When a Si dangling bond (backed by three C) with added H near the interface of nitrided SiO2 on the polar faces of 4H-SiC (0.7 Å into the 4H-SiC from interface 1, the Si face, (0001), of 4H-SiC against nitrided SiO2) is calculated with HISS (remark: one site in one model; a lower structure may be missing; the same calculation in HSE06 missed its lab check), the passivation reaction energy referenced to H2 molecules, with the Fermi level at midgap of 4H-SiC (negative = exothermic) is -1.67 eV. We ran PBEsol ΔSCF on HSE06 geometries on an O atom (bonded to 2 Si at 1.59 to 1.74 Å with an angle of 125°; 3.4 Å from the defect's centre; 1.4 Å into the amorphous SiO2 from the interface) at an O vacancy with added F (charge -1; 3.8 Å into the amorphous SiO2 from the interface) in a stack of SiO2 on the (001) surface of Si0.75Ge0.25 constrained in plane to the silicon lattice (remark: atoms' shifts narrowly missed their lab check; one small model of the interface; the alloy is an ordered stand-in) and found that its ΔBE (O 1s, same atom, with defect minus without) is -1.09 eV, its initial-state term of ΔEB(O 1s) relative to the same atom in the defect-free model is -0.74 eV and its O 1s chemical shift due to final-state effects, relative to the same atom in the defect-free system is -0.35 eV. We ran GGA-PBEsol on Bi_6 on H-terminated Si(100)-(2×1), one H per dimer atom (lowest-energy isomer identified, without surface reaction) (remark: the same calculation in r2SCAN+rVV10 missed its lab check; rests on an intact structure that is metastable against reacting with the surface; a cluster changed between flat and heaped in this method; the flat form isn't level) and found that its Eb = [n E_adatom/slab − E_cluster/slab − (n − 1) E_slab]/n is 2.03 eV, its dissociation energy for loss of one atom as an isolated adatom is 2.72 eV and its fragmentation energy, N → 3 + 3 atoms, both fragments adsorbed is 2.89 eV. We ran transition-state theory on optB88-vdW//r2SCAN+rVV10 on TaCl5 adsorbed on a-Si3N4 with 4.3 NH2/nm² and 4.3 NH/nm² (1.16 nm² supercell, gas pressure 10 Pa) (remark: not checked against measurements; includes a surface proton's move; one patch of a glass that a learned potential made; the slab has a lower form) and found that its log10(θ) at adsorption-desorption equilibrium for the intact molecule, 250 °C, reactions ignored is 0.0. We ran r2SCAN+rVV10 on a ferroelectric Pca2_1 Hf0.5Zr0.5O2(001) film sandwiched between Mo(110) electrodes under short-circuit conditions (t = 8 cation layers, ordered alloy, εxx = εyy = -1%, bcc Mo strained to film, monodomain, abrupt interfaces, P = 0 for cubic fluorite) (remark: not checked against measurements) and found that its minimum in-plane principal strain applied to the electrode to match the film (positive for tension) is -0.3 % and its higher principal epitaxial strain of the electrode on the film (tensile positive) is 1.5 %. When an isolated neutral Ni–Cd atom pair (lowest-lying state found, unrestricted orbitals) is calculated with scalar-relativistic r2SCAN, the net number of unpaired electrons at 0.35 Å is 2, the net number of unpaired electrons at 0.4 Å is 2, the net number of unpaired electrons at 0.5 Å is 0.00, the net number of unpaired electrons at 0.6 Å is 0.00, the net number of unpaired electrons at 0.7 Å is 0.00 and the net number of unpaired electrons at 0.8 Å is 0.00. When Rh [#225] (under isotropic tensile stress) is calculated with r2SCAN meta-GGA (remark: run without spin, though a magnetic state lies lower at the highest stress; past the first instability in r2SCAN), the lowest acoustic tensor eigenvalue ρv² at 10% average linear strain is 51.0 GPa. We ran PBE0-D3(BJ)//ωB97X-D3(BJ) on the gas-phase electron-impact dissociative ionization YI2(OH) + e⁻ → I⁺ + YI(OH) + 2e⁻ (remark: not checked against measurements; includes a large, rough spin-orbit shift) and found that its thermochemical threshold Eth(0 K) is 14.24 eV. We ran ωB97X-D3(BJ) on the insertion RhCl3(g) + SiCl2(g) → Rh(SiCl3)Cl2(g) (remark: a ground state's spin is unsure) and found that its reaction entropy change ΔS at 298 K and a pressure of 1 bar is -174.5 J/(mol K) and its zero-point energy difference (products minus reactants) is 7.1 kJ/mol. We ran r2SCAN+rVV10 on a free-standing (011) film of 12 cation layers cut from polar orthorhombic (Pca21) ZrO2 (polar axis c, with 3 H2O taken up on each face and 1 × (H⁺ taken off on the positive face and H⁺ added on the negative face) per 38 Å² cell) (remark: not checked against measurements; sensitive to the arrangement of H) and found that its vacuum level difference between the polar faces (positive minus negative) is 0.49 eV. When H⁺ elimination from GaH2I⁺ in vacuum to yield GaHI is calculated with ωB97M-V//ωB97X-D3(BJ) (remark: not checked against measurements), the D(0 K) is 7.49 eV. When the (100) twin grain boundary of β-Ga2O3 is calculated with r2SCAN meta-GGA (remark: not checked against measurements), the work of separation (W_sep) is 1.34 J/m^2. We ran r2SCAN + Landauer transport on Ni-for-Si substitution at the (011) twin boundary of MnP-structure NiSi (number of solute atoms per unit GB area = 1.51 nm⁻²) (remark: this method missed its lab check on pure metals' clean boundaries; the solute hardly binds there; the solute's site lies off the boundary plane; may not be converged) and found that its solute-induced increase in specific grain boundary resistance is 0.23 fΩ m², its resistance-area product is 2.07 fΩ m², its mean electron reflection probability is 53.8 % and its Landauer–Büttiker conductance per unit area is 0.2602 ×10¹⁵ S/m². We ran r2SCAN meta-GGA on cleavage along the (100) plane of MgF2 [#136] (rutile form, two fluorine-terminated surfaces, layer spacing at the cut 0.49 Å before cleavage) and found that its bonds cut per unit area of the cleavage plane is 14.3 per nm² and its longitudinal elastic constant normal to the plane is 148 GPa. When gaseous MoOCl(NH2) (name: amidochlorooxomolybdenum) is calculated with ωB97M-V//ωB97X-D3(BJ), the Mo 4d character of the excess-electron orbital in the relaxed anion is 68 %, the Mo 5s character of the excess-electron orbital in the relaxed anion is 26 % and the root-mean-square (RMS) radius of the orbital occupied by the extra electron in the geometry-optimized anion is 1.6 Å. When a Ga atom (bonded to 4 O; to 6 O without the defect; 2.20 Å from the defect) at an O vacancy holding one H (charge +1; as H on metal; the missing O was bonded to 2 In, 1 Ga and 1 Zn; nearest metals In at 2.1 Å, In at 2.2 Å, Ga at 2.2 Å, Zn at 2.6 Å and Zn at 3.6 Å) in amorphous In-Ga-Zn oxide (In:Ga:Zn = 1:3:2) is calculated with HSE06 on r2SCAN geometries (remark: such values missed their lab check; a learned potential made the glass), the gallium-71 quadrupolar coupling C_Q is 28.3 MHz. When an In atom (bonded to 5 O; 2.52 Å from the defect) at interstitial H (charge -1; as H on metal; nearest metals Ga at 1.5 Å, Ga at 2.5 Å, In at 2.5 Å, Ga at 3.0 Å and Ga at 3.2 Å) in amorphous indium gallium oxide with an atomic In:Ga ratio of 1:5 is calculated with HSE06 on r2SCAN geometries (remark: such values missed their lab check, which had only other elements; a learned potential made the glass; usually not the lowest form at this charge; includes a lasting rearrangement of the glass), the ¹¹⁵In quadrupole coupling C_Q (eQV_zz/h) is -135 MHz. When an isolated pair of neutral Mo and Os atoms (lowest electronic state found, spin-unrestricted) is calculated with scalar-relativistic MP2 (remark: less sure, as one determinant describes the pair poorly; unlike r2SCAN's), the net number of unpaired electrons at 1.6 Å is 0.00 and the net number of unpaired electrons at 1.8 Å is 0.00. When an In atom (bonded to 6 O at 2.11 to 2.32 Å) in In-Ga-Zn oxide (amorphous, 5:1:3 metal atomic ratio) (melt-quench model no. 2, without defects) is calculated with r2SCAN meta-GGA (remark: such values missed their lab check, which had only other elements; a learned potential made the glass), the ¹¹⁵In quadrupole coupling C_Q (eQV_zz/h) is 194 MHz and the electric field gradient asymmetry parameter is 0.67. When tetrakis(ethylmethylamido)hafnium adsorbed on a full inhibitor layer of aniline (bound by aniline + OH* → C6H6N* + H2O; 4.2 per nm²), less one molecule per cell, on amorphous HfO2 with 6.7 OH per nm² (1.19 nm² cell) is calculated with rev-vdW-DF2//r2SCAN+rVV10 (remark: not checked against measurements; crowded by its periodic images; one patch of a glass that a learned potential made), the energy of molecular adsorption, with negative values meaning bound is -0.79 eV. We ran r2SCAN+rVV10 with HSE06 band edges on a K interstitial defect (K(i)) in h-BN (Δμi = 0 for all elements, relative to the elemental phases) (remark: a lower state may be missing; not converged with the cell's size; not checked against measurements) and found that its defect formation energy E^f for a mid-gap Fermi level is 1.83 eV and its defect charge state q (EF at midgap) is 1 e. We ran r2SCAN-D4//PBE0-D3(BJ) on the gas-phase reaction AsH2Me → AsH2 + Me and found that its bond dissociation enthalpy at 298 K is 243.1 kJ/mol. When Zr at the Cu(111)/3C-SiC(111) coincidence interface with Si-terminated SiC (one solute atom per 0.72 nm², with SiC strained -1.4% and -1.4% to fit a 13:9 surface-cell match at 13.9° rotation) is calculated with r2SCAN meta-GGA (remark: not checked against measurements; an idealized interface, with no sites tried inside the SiC; the conductor would break within itself first), the solute free-surface segregation energy, Cu fracture surface vs bulk Cu substitutional site (negative if favourable) is -0.37 eV. We ran GGA-PBEsol on layered hexagonal GaN alloyed with Ca and Zr (8.33% and 8.33% of the cation sublattice, respectively), flat layers imposed (fully relaxed, single Ga40Ca4Zr4N48 SQS) (remark: not checked against measurements) and found that its total energy relative to the wurtzite structure is 316.0 meV per formula unit. When gaseous MoO2Cl (name: chlorodioxomolybdenum) is calculated with B2GP-PLYP-D3(BJ)//ωB97X-D3(BJ) (remark: not checked against measurements), the vertical IE is 9.26 eV, the first adiabatic ionization energy is 9.06 eV and the vertical electron affinity (VEA) is 2.00 eV. We ran GGA-PBEsol on Ni5Al3 [Cmmm] (with the a axis shorter than b) (remark: not checked against measurements) and found that its Schottky formation energy per f.u. (isolated vacancies) is 9.74 eV, its E_f of an antisite pair at infinite separation is 0.88 eV, its E_f(V_Ni + Ni_i) at infinite separation is 4.70 eV and its E_f(V_Al + Al_i) at infinite separation is 5.95 eV. When Cu7Cd4As [#58] (crystal structure from r2SCAN, cell edges c, a, b in order of increasing length) is calculated with LAK + Boltzmann transport with a constant relaxation time (remark: the same calculation in r2SCAN missed its lab check on Hall coefficients for a constant mean free path; a component's sign depends on the scattering that is assumed), the initial slope dρ_H/dB of the ordinary Hall resistivity for B ∥ a at 295 K (negative if electron-like) is -0.436 ×10⁻¹⁰ m³/C, the ordinary Hall coefficient R0 at 295 K in a weak field parallel to b (negative for electron-like carriers) is 0.439 ×10⁻¹⁰ m³/C, the low-field ordinary RH (295 K, H ∥ c) is -0.615 ×10⁻¹⁰ m³/C and the ordinary RH at 295 K (low-field limit, directional average, negative if electron-like) is -0.204 ×10⁻¹⁰ m³/C. When an O atom (neighbours Ga at 1.84 Å (which has 4 O), Ga at 1.86 Å (3 O), In at 2.30 Å (6 O); 2.48 Å from the defect) at an O vacancy (charge +1; the missing O was bonded to 2 Ga and 3 Zn; nearest metals Ga at 1.6 Å, Zn at 2.3 Å, Zn at 2.4 Å, Ga at 2.4 Å and Zn at 2.4 Å) in low-density non-crystalline InGaZnO4 (mass density 5.53 g/cm³) is calculated with LAK on r2SCAN geometries (remark: not checked against measurements; a learned potential made the glass; this form is never the stable one in HSE06), the isotropic hyperfine interaction constant of the ¹⁷O nucleus is -61.8 MHz, the principal ¹⁷O HFCC (smallest in magnitude) is -49.7 MHz, the intermediate-magnitude principal value of the ¹⁷O hyperfine tensor is -50.1 MHz and the largest-magnitude principal value of the ¹⁷O hyperfine tensor is -85.8 MHz. We ran transition-state theory on ωB97M-V//r2SCAN+rVV10 on dimethylbis(methylcyclopentadienyl)hafnium adsorbed on a full inhibitor layer of (dimethylamino)trimethylsilane (bound by SiMe3(NMe2) + H* → SiC3H9* + C2H7N; 2.8 per nm²), less one molecule per cell, on amorphous SiO2 surface bearing 4.1 OH groups per nm² (1.45 nm² supercell, gas pressure 10 Pa) (remark: not checked against measurements; one patch of a glass that a learned potential made; the slab has a lower form; with estimated vibrations) and found that its log10(θ) at adsorption-desorption equilibrium for the intact molecule, 250 °C, reactions ignored is -6.3. When [Al(HO2)(H2O)5]2+ in water (octahedral, singlet, ligand bound by 1 O, protonated at O; ligand, in any protonation state: peroxide) is calculated with B3LYP-D4/C-PCM with 12 explicit outer waters, the average distance from aluminum to the oxygen donor atoms of the ligand is 1.895 Å, the average aluminum–water bond length is 1.917 Å, the number of hydrogen bonds donated to outer-sphere water molecules is 10 and the number of hydrogen bonds donated to the solute by outer-shell water molecules is 2. We ran r2SCAN+rVV10 on tetragonal (P42/nmc) ZrO2 with La on 6.25% of the cation sites, Y on 6.25% of the cation sites and compensating vacancies on 3.12% of the O sites (stress-free, one quasi-random Zr28La2Y2O62 cell) and found that its effective coordination number around La is 7.8, its average bond distance of La to its bonded neighbors is 2.438 Å, its effective coordination number around Zr is 6.8, its average bond distance of Zr to its bonded neighbors is 2.158 Å, its effective coordination number around Y is 7.2 and its average bond distance of Y to its bonded neighbors is 2.322 Å. We ran GGA-PBEsol on C15 RbBi2 (r2SCAN lattice parameters and atomic positions) (remark: without dispersion, so weakly bound layers or chains may lie too far apart) and found that its ρ₀λ figure of merit in the constant-mean-free-path approximation is 15.1 ×10⁻¹⁶ Ω m².